| Formula | Space group | Case | Theory | Result |
|---|---|---|---|---|
| Er7In9O24 | R-3 | U: 5, valence: 3 | r2SCAN+U, with Er³⁺ and U = 5 eV | energy position of the topmost occupied 4f state from r²SCAN+U -2.3 eV; lowest empty 4f level in r2SCAN+U 5.8 eV |
| GeSi2O6 | C2 | - | r²SCAN | G 38 GPa; elastic modulus 88 GPa |
| MgGe3Te4 | Cm | temperature: 600, bands: hse06, carriers: holes, doping: 19 | strained cells' levels (r2SCAN, without spin-orbit coupling) | valence-band deformation potential 3.8 eV |
| Cs8KYZr3Sb8 | C2 | - | an independent-particle absorption spectrum (r2SCAN, shifted to HSE06's gap) | calculated absorption onset relative to the band gap 0.15 eV |
| In3GaN4 | Pmn21 | (100) face | r2SCAN+rVV10 | specific surface energy 1.79 J/m² |
| K2Cu3Se3 | Cmc21 | (010) face | r2SCAN+rVV10 | vacuum work function 4.18 eV |
| W2Tc5Ge2 | I4/mmm | - | anisotropic Eliashberg theory in r2SCAN | anisotropic Migdal–Eliashberg critical temperature T_c calculated with r²SCAN 8.5 K |
| RbAsCl6 | F-43m | (110) face | r2SCAN+rVV10 | ionization potential 7.41 eV |
| Ba4Pd | I4/mmm | - | r2SCAN+rVV10 | a-axis plasma frequency 1.83 eV; ω_p (E ∥ b) 1.83 eV; plasma frequency ω_p along c 2.37 eV; free-carrier plasma frequency along the direction where it is highest 2.37 eV |
| Bi6O6TeBr4 | R-3m | - | Meep, on r2SCAN with the gap of HSE06 | wire-grid extinction ratio (ER) at λ = 248 nm 37.5 dB; optical transmission through the wire-grid polarizer (WGP) at 248 nm 43 % |
| NaThAgAs2 | P-3m1 | - | DD-r2SCANH with spin-orbit coupling | DD-r2SCANH minimum direct gap minus fundamental gap 0.44 eV |
| ZnCo2S3 | I-4m2 | - | r2SCAN+rVV10 | bulk modulus B 77 GPa |
| Li2CN2 | I4/mmm | - | r²SCAN | formation enthalpy -0.77 eV per atom |
| LiAl2TaN4 | Pmn21 | - | r²SCAN | calculated band-gap energy 3.88 eV |
| Ag3Au3In2Ga4O12 | P-62m | temperature: 300, grain: 50 | Boltzmann equation in PET-MAD, on a structure that the potential relaxed and DFT didn't | orientationally averaged κ_ph at T = 300 K from the BTE with MLIP force constants 10.83 W/mK; largest principal value of the lattice thermal conductivity tensor at 300 K (machine learning interatomic potential, phonon BTE) 10.94 W/mK; min. principal κ_L (300 K, BTE, MLIP) 10.77 W/mK; κ_L anisotropy (max/min) at 300 K from the phonon BTE with an ML potential 1.02; average isotopically pure lattice thermal conductivity at 300 K (BTE, machine-learning potential) 10.93 W/mK; mode-averaged relative phonon linewidth ⟨Γ/ω⟩ (MLFF + BTE, 300 K) 1.52 % |
| AsSe | Cmcm | - | r2SCAN, from the optical spectrum | ħω_p (Drude) 9.51 eV |
| Sb2Te | P-3m1 | start: PBEsol | G0W0@PBEsol | excited-electron lifetime at 2 eV from one-shot GW on top of PBEsol 9.6 fs; electron inelastic mean free path at 2 eV (G0W0 on top of PBEsol) 10.9 nm; PBEsol+G0W0 quasiparticle lifetime of holes 2 eV below the Fermi level 6.0 fs; hot-hole inelastic scattering length at 2 eV by G0W0 starting from PBEsol 6.2 nm; electron inelastic mean free path at 5 eV (G0W0 on top of PBEsol) 2.2 nm |
| AlTi4Si2N8 | R3m | - | r²SCAN | width of the transparency window above the lowest plasmon 0.02 eV; hyperbolic window width ΔE 0.54 eV; metric chroma (C*) 24; CIELAB L* 38; CIELAB a* 18; colour coordinate b* -16 |
| CuAlS2 | P-42c | - | r²SCAN | ε_elec from r2SCAN 5.97 |
| Nb6PtAl | Pm-3 | - | r²SCAN | formation enthalpy -0.36 eV per atom |
| ZnBeO2 | I-42d | temperature: 300 | Boltzmann equation in r2SCAN | average lattice thermal conductivity at 300 K from the Boltzmann transport equation with r2SCAN 26.74 W/mK; smallest eigenvalue of the κ_L tensor at 300 K (r2SCAN-BTE) 23.44 W/mK; ratio of maximum to minimum directional lattice thermal conductivity at 300 K from the Boltzmann transport equation with the r2SCAN functional 1.21; mean relative phonon linewidth at 300 K (BTE, r2SCAN) 0.90 %; relative coherence contribution to the lattice thermal conductivity at 300 K (BTE, r2SCAN) 1.14 % |
| KNbSe2 | P63/mmc | - | QSGW with the vertex | E_g (QSGW with vertex corrections) 1.36 eV; E_g^dir (QSGW + vertex) 1.52 eV |
| ScHf2B2N2 | R-3m | - | optB86b-vdW | net magnetization 0.00 μB per atom |
| BaPt3Zn2 | P6/mmm | - | optB86b-vdW | mean atomic volume 18.8 Å³/atom |